{"compound": "BSG dielectric containing four boron atoms per 15 silicon atoms (represented by Si30B8O72)", "system": "reaction Si-O + H2O → Si-OH + H-O of one molecule with one Si-O bond, at a single typical bond 1.63 Å long, where the attacked silicon has 4 Si–O bonds and the leaving oxygen has 2 O–Si bonds 124° apart, ahead of the molecule's arrival", "method": "r2SCAN+rVV10", "remark": "the glass is a bond-switching model", "net atomic charge on the attacked Si (Bader) [e]": 3.25, "AIM charge on the departing oxygen atom [e]": -1.63}
{"compound": "Σ99 (557)[1-10] symmetric tilt grain boundary in diamond-cubic Si", "method": "DFT-PBEsol", "remark": "not checked against measurements; a lower structure may exist; may depend on the cell's size", "work of separation into two free surfaces [J/m^2]": 2.60}
{"compound": "Mo(OH)_ads on molybdenum (321)", "method": "rev-vdW-DF2", "remark": "some starts fell apart, so it may be short-lived", "sum of net atomic Bader charges over the adsorbate [e]": -0.54, "work-function difference between the surface with and without the adsorbate, one adsorbate per 1.11 nm² [eV]": -0.45, "highest harmonic vibrational frequency of the adsorbate [cm-1]": 3605}
{"compound": "the reaction CHNH* → CH* + NH* on Si-terminated IrSi(011) (axes b < a < c)", "method": "r2SCAN+rVV10//rev-vdW-DF2", "remark": "not checked against measurements", "reaction energy with each species adsorbed separately [eV]": 1.46}
{"compound": "clean tungsten (110) surface", "system": "reaction C2H5S* → C2H5* + S* at a full inhibitor layer of ethanethiol (bound by EtSH → C2H5S* + ½ H2; 6.1 per nm²), surface cell area 1.48 nm²", "method": "transition-state theory on rev-vdW-DF2//r2SCAN+rVV10", "remark": "r2SCAN+rVV10 missed its lab check on layers' densities and losses; other bonds change too; the products may lie far above their lowest places", "log10(k_−1/s⁻¹) for the reverse step at 250 °C": 5.4}
{"compound": "corundum (Al2O3)", "system": "Cu_Al defect, charge 0, spin 1, about C3 symmetry, nucleus: Cu with 6 O at 1.93 to 2.00 Å, part of the defect and with the most spin", "method": "r2SCAN on HSE06 geometries", "remark": "not checked against measurements", "nuclear quadrupole coupling constant e²qQ/h of ⁶³Cu [MHz]": -1.22}
{"compound": "a-InGaZnO4 (cooling rate 3 K/ps)", "system": "O atom (bonded to 1 In, 1 Ga and 2 Zn; to 1 In and 3 Zn without the defect; 2.91 Å from the defect) at an O vacancy holding one H (charge -1; as H on metal; the missing O was bonded to 2 In, 1 Ga and 1 Zn; nearest metals In at 1.3 Å, In at 2.1 Å, Ga at 2.3 Å, Zn at 2.7 Å and Ga at 3.4 Å)", "method": "HSE06 on r2SCAN geometries", "remark": "such values missed their lab check; a learned potential made the glass; metals trap two of the electrons, and in HSE06 such forms are almost never as stable as charge +1", "C_Q(¹⁷O) [MHz]": 2.56}
{"compound": "CH3C(N)NCHO_ads on copper (111)", "method": "rev-vdW-DF2", "shortest interfacial N–Cu bond, adsorbate N to surface Cu [Å]": 1.95, "shortest interfacial O–Cu bond, adsorbate O to surface Cu [Å]": 2.12, "adsorbate C–C bond length [Å]": 1.50, "r_max(C–N), adsorbate-internal bonds [Å]": 1.40, "C–O bond distance in the adsorbate [Å]": 1.26}
{"compound": "cubic perovskite TiSrO3", "system": "Cr_i defect, μ_i = μ_i(pure element) for every species", "method": "rev-vdW-DF2 with HSE06 band edges", "remark": "a lower state may be missing; not checked against measurements", "defect formation energy E^f for a mid-gap Fermi level [eV]": 0.81, "favored charge state for the Fermi level at the gap center [e]": 4}
{"compound": "a 6-atom Mn cluster on Ru(0001)", "system": "unreacted with the surface", "method": "DFT-PBEsol", "remark": "the same calculation in r2SCAN+rVV10 missed its lab check; a larger cell may hold a lower, longer shape", "energy of the heaped or upright form less the flat-lying form [eV]": 1.32}
{"compound": "β-Ga2O3", "space_group": "C2/m", "system": "Hf on Ga's site next to interstitial H, charge 0, at a 6-fold site of Ga, Cs symmetry, atom: the defect's H, with 2 Ga, 1 Hf and 4 O as neighbours", "method": "DFT-r2SCAN", "highest single-atom vibrational wavenumber with all other atoms frozen [cm-1]": 1508, "ν̃_E (intermediate-stiffness axis, all other atoms fixed) [cm-1]": 1261, "lowest principal Einstein frequency of the atom with the rest of the lattice held fixed [cm-1]": 1123}
{"compound": "amorphous SiO2 surface model (OH coverage = 4.1 nm⁻²)", "system": "band of the Si-O stretch of OH bonded to Si (mixed with the motion of the slab's own bonds; one mode per cell) at the reacting site after the step O-H* + SiPh(OMe)3 → O-SiPh(OMe)2* + MeOH, 1.5 nm² surface cell", "method": "DFT-PBEsol", "remark": "not checked against measurements; one small patch, and a learned potential made the glass; the product may have lower forms; rough, from few k-points", "I_IR per cell (in-plane, x + y) [km/mol]": 150}